monoclinic HfO2, tellurium-for-oxygen substitution, O site with 4 Hf ligands, mean bond length 2.20 Å, net spin moment 1 μB when the charge is +5 and 0 μB when it is +4, metastable geometry at charge +5; hybrid DFT (HSE06) (remark: it has rearranged away from the named sites; one charge is never the lowest (negative U); an unsure charge correction; such energies were too low in their lab check); vertical PL energy, conduction band electron captured by the defect at q = +5: 3.91 eV
quartz (SiO2) (No. 154), arsenic-for-silicon substitution, total magnetic moment 1 μB for q = 0 and 0 μB for q = -1; HISS (remark: one charge is never the lowest (negative U); such values missed their lab check); vertical PL energy, conduction band electron captured by the defect at q = 0: 1.90 eV; vertical excitation energy from the defect level to the CBM, initial charge state -1: 5.60 eV; vertical emission energy for radiative capture of a hole by the defect in charge state -1: 3.38 eV; vertical photoionization energy for hole emission from charge state 0: 7.08 eV
Si-I, iridium at an interstitial site, total magnetic moment 0 μB for q = +1 and 1 μB for q = 0; HISS (remark: the spin is unsure; such values missed their lab check); vertical PL energy, conduction band electron captured by the defect at q = +1: 0.82 eV; vertical excitation energy from the defect level to the CBM, initial charge state 0: 1.09 eV; vertical emission energy for radiative capture of a hole by the defect in charge state 0: 0.33 eV; vertical photoionization energy for hole emission from charge state +1: 0.60 eV
hexagonal GaN, gallium-site vacancy next to a boron-for-gallium substitution, total magnetic moment 1 μB for q = -2 and 0 μB for q = -3; HISS (remark: such values missed their lab check); vertical PL energy, conduction band electron captured by the defect at q = -2: 0.49 eV; vertical excitation energy from the defect level to the CBM, initial charge state -3: 2.12 eV; vertical emission energy for radiative capture of a hole by the defect in charge state -3: 1.94 eV; vertical photoionization energy for hole emission from charge state -2: 3.57 eV
β-Ga2O3, carbon at an interstitial site, total magnetic moment 0 μB for q = +4 and 1 μB for q = +3; DD-r²SCAN (remark: one charge is never the lowest (negative U); the host also self-traps holes; such values missed their lab check); vertical emission energy for radiative capture of a hole by the defect in charge state +3: 0.94 eV
InGaZnO4 (indium gallium zinc oxide) (No. 10), selenium-for-oxygen substitution, cation-ordered model, O sublattice site surrounded by 2 Ga + 2 Zn at 2.03 Å on average, spin moment 1 μB at charge +1 and 0 μB at charge 0, higher-energy local minimum at charge 0; DFT (r2SCAN) (remark: one charge is never the lowest (negative U); such energies were too low in their lab check); vertical PL energy, conduction band electron captured by the defect at q = +1: 0.65 eV; vertical photoionization energy for hole emission from charge state +1: 1.15 eV
β-Si3N4 (P63/m), interstitial Fe, net spin 2 μB at charge 0 and 3 μB at charge -1, in a metastable form at charge 0; DFT (r2SCAN) (remark: a lower electronic state was found; such energies were too low in their lab check); vertical PL energy, conduction band electron captured by the defect at q = 0: 2.03 eV; vertical excitation energy from the defect level to the CBM, initial charge state -1: 3.72 eV; vertical emission energy for radiative capture of a hole by the defect in charge state -1: 1.27 eV; vertical photoionization energy for hole emission from charge state 0: 2.95 eV
monoclinic ZrO2 (P21/c), Cr on Zr's site, net spin 0 μB at charge +2 and 1 μB at charge +1; DFT (r2SCAN) (remark: the same atoms are lower as another defect; the spin is unsure; a lower electronic state was found; such energies were too low in their lab check); vertical PL energy, conduction band electron captured by the defect at q = +2: 2.84 eV
alpha-Al2O3 (No. 167), aluminum-site vacancy, net spin moment: 2 μB for charge +1, 3 μB for charge 0, metastable defect configuration for charge +1; hybrid DFT (HSE06) (remark: may be a broken-symmetry spin state; the spin is unsure; such energies were too low in their lab check); vertical PL energy, conduction band electron captured by the defect at q = +1: 6.10 eV; vertical photoionization energy for hole emission from charge state +1: 2.02 eV
wurtzite ZnO, zinc-site vacancy, total magnetic moment 3 μB for q = +1 and 2 μB for q = 0; hybrid DFT (HSE06) (remark: such energies were too low in their lab check); vertical PL energy, conduction band electron captured by the defect at q = +1: 1.57 eV; vertical photoionization energy for hole emission from charge state +1: 0.98 eV
4H-SiC, calcium-for-silicon substitution, at the k site of Si, total magnetic moment 1 μ_B for q = +1 and 2 μ_B for q = 0; DD-r²SCAN (remark: the spin is unsure; may be a broken-symmetry spin state; such values missed their lab check); vertical PL energy, conduction band electron captured by the defect at q = +1: 2.41 eV; vertical excitation energy from the defect level to the CBM, initial charge state 0: 3.15 eV; vertical emission energy for radiative capture of a hole by the defect in charge state 0: 0.35 eV; vertical photoionization energy for hole emission from charge state +1: 1.09 eV
2H-AlN, aluminum-site vacancy, total magnetic moment 2 μB for q = +1 and 3 μB for q = 0; DD-r²SCAN (remark: may be a broken-symmetry spin state; such values missed their lab check); vertical PL energy, conduction band electron captured by the defect at q = +1: 4.48 eV; vertical excitation energy from the defect level to the CBM, initial charge state 0: 5.63 eV; vertical emission energy for radiative capture of a hole by the defect in charge state 0: 1.02 eV; vertical photoionization energy for hole emission from charge state +1: 2.16 eV